* aqueous oxidation of the Si-P bond of SiH2(OH)-PH2 (a cluster model of phosphorus-doped silicon) by peracetic acid, 3 further explicit waters, etchant at 1 mol/L, a second alternative to the lowest path found, multistep oxidation: ωB97M-V/SMD//B3LYP-D4 (remark: this method missed its lab check) ΔG‡ at 25 °C (maximum rise in G from the reactants or any prior minimum) 99.1 kJ/mol
* amorphous In-Zn mixed oxide with a molar In-to-Zn ratio of 2:1, Zn atom (bonded to 4 O; 2.88 Å from the defect) at interstitial H (charge +1; as a hydroxyl; nearest metals Zn at 2.3 Å, Zn at 2.4 Å, In at 2.7 Å, Zn at 2.9 Å and In at 2.9 Å): r²SCAN (remark: not checked against measurements; a learned potential made the glass; without the cell's charged background, about 0.2 eV higher per unit of positive charge; with the core hole its sign may differ) Zn 1s BE shift (initial state only) vs. mean Zn BE of the defect-free film -0.01 eV, initial-state contribution to the Zn 1s binding energy shift, referenced to the same atom with no defect present -0.07 eV
* amorphous In-Zn mixed oxide with a molar In-to-Zn ratio of 1:2, O atom (bonded to 4 Zn at 1.95 to 2.02 Å), defect-free, quenched sample 3: r2SCAN with semicore states (remark: such values missed their lab check; a learned potential made the glass) nuclear quadrupole coupling constant C_Q of ¹⁷O 2.57 MHz
* β-Ga2O3 (C2/m, No. 12), native oxygen interstitial, net spin 0 μB at charge 0 and 1 μB at charge -1, in a metastable form at charge 0: HISS (remark: a lower electronic state was found; one charge is never the lowest (negative U); one vibration describes it poorly; from an extrapolated curve; such barriers missed their lab check, and real ones can be far lower) Marcus barrier height for electron trapping at the defect with charge 0 0.63 eV
* free-standing HfO2 slab (parent phase: tetragonal P42/nmc, orientation: (112), cation layers: 8), indexed on a 3.6 × 3.6 × 5.2 Å cell, with 3 H2O taken up on each face per 36 Å² cell: r2SCAN on r2SCAN+rVV10 geometries (remark: the same calculation in r2SCAN+rVV10 missed its lab check; the bare film is only metastable; it may have no barrier to the lower form; only metastable) binding energy per adsorbed H2O relative to the pristine film (negative for favorable binding) -1.567 eV
* a-In–Ga–Zn–O with cation ratio In:Ga:Zn = 2:1:3, In atom (bonded to 6 O; 3.91 Å from the defect) at interstitial H (charge -1; as H on metal; nearest metals Zn at 1.6 Å, In at 1.9 Å, In at 3.1 Å, In at 3.3 Å and Zn at 3.5 Å): HSE06 on r2SCAN geometries (remark: such values missed their lab check, which had only other elements; a learned potential made the glass; usually not the lowest form at this charge; the sign means little, as η is near 1) nuclear quadrupole interaction constant C_Q(¹¹⁵In) -200 MHz
* bare α-Al2O3(0001), recoil ejection of O from the surface, kick 50° from the outward normal at a random open azimuth to the O atom, which has 3 O-Al bonds to the surface and lies 0.14 Å below the highest atom, 1.37 nm² cell at 0 K: r2SCAN+rVV10 on r2SCAN geometries (remark: not checked against measurements) rigid dissociation energy for loss of neutral O (no atoms relaxed) 9.49 eV
* the aqueous cleavage of the Si-N bond of Si(NH2)(OH)2-N(SiH3)2 (a cluster model of silicon nitride) by water (helped by NH3), 3 further explicit waters, etchant at 1 mol/L, associative path: LC-ωPBE-D3(BJ)/SMD//B3LYP-D4 (remark: this method missed its lab check; ωB97M-V's Si-N barriers are far below those from measured etch rates) ΔG‡ at 25 °C (maximum rise in G from the reactants or any prior minimum) 61.2 kJ/mol, base-10 logarithm of the per-bond Eyring rate in s⁻¹ at 25 °C and an etchant concentration of 1 mol L⁻¹ 2.1
* Ge(111), with one H on each top Ge atom, etch step (*Ge)Ge(OH)3 + HCl(g) → *GeH + GeCl(OH)3(g) (HCl breaking the last Ge-Ge back bond), 1.25 nm² cell: rev-vdW-DF2//r2SCAN+rVV10 (remark: not checked against measurements) energy change on adsorption of the intact reactant (negative if bound) -0.44 eV, relative energy of the separated products (separated reactants = 0) 0.13 eV, energy change on forming the adsorbed products from the separated reactants -0.14 eV, desorption energy of the gas-phase product 0.27 eV
* e⁻ + Ni(OH)(hexafluoroacetylacetonate) → Ni(OH) + rearranged hexafluoroacetylacetonate⁺ + 2 e⁻ in the gas phase, hfac: hexafluoroacetylacetonato: B2GP-PLYP-D3(BJ)//ωB97X-D3(BJ) (remark: not checked against measurements; spin-contaminated; an electronic state is unsure) reaction threshold energy from thermochemistry at 0 K 14.91 eV
* gaseous YCl3(SMe2), name: trichloro(dimethyl sulfide)yttrium: G0W0@ωB97X-D3(BJ)//ωB97X-D3(BJ) (remark: not checked against measurements) BE of occupied level 13 (levels counted from the highest, degeneracies grouped) 23.7 eV, BE of occupied level 14 (levels counted from the highest, degeneracies grouped) 24.1 eV, BE of occupied level 15 (levels counted from the highest, degeneracies grouped) 26.4 eV, BE of occupied level 16 (levels counted from the highest, degeneracies grouped) 33.1 eV
* a single Sb adatom at an A step (with a square microfacet) of Au(111): RPBE energy change for attachment to the step from the lower terrace, relative to the terrace site -0.628 eV
* HfSiO4 (I41/amd), Si on Hf's site next to Y on Hf's site, charge -1, atom: Si with 5 O at 1.72 to 1.98 Å and 1 Si at 2.59 Å, part of the defect: r²SCAN Si Bader charge q (ground state) 3.18 e, Si Bader charge variation ΔQ with respect to the perfect lattice -0.01 e
* gaseous Y(OH)(OEt)2⁻, doublet, anion of: diethoxo(hydroxo)yttrium: ωB97X-D3(BJ) zero-point energy 4.086 eV
* vitreous GeSe, reaction Ge-Se + NH3 → Ge-NH2 + H-Se of one molecule with one Ge-Se bond, at one 2.4 Å bond picked as typical, with the attacked Ge bonded to 2 Se and 2 Ge, and the leaving Se to 2 Ge at an angle of 94° to the bond: PBE0-D3(BJ) on r2SCAN+rVV10 geometries (remark: a learned potential made the glass; a higher saddle may lie on the way) theoretical zone-center band gap of the transition-state supercell 1.73 eV
* clean bixbyite In2O3(111) surface, etch step COF2(g) → COF (on 1 In and 1 O) + F (on 2 In), with the surface's In-O parted (COF2 breaking its C-F bond), 1.78 nm² cell: HSE06-D3(BJ)//r2SCAN+rVV10 theoretical HOMO–LUMO gap of the thin slab before the step, including surface states 2.35 eV, position of the slab's highest filled level prior to reaction, with the vacuum level set to zero -7.22 eV, slab conduction band minimum (CBM) including surface states, relative to vacuum, before reaction -4.87 eV, theoretical gap between the highest occupied and lowest unoccupied levels of the thin slab with adsorbed products, including surface states 2.37 eV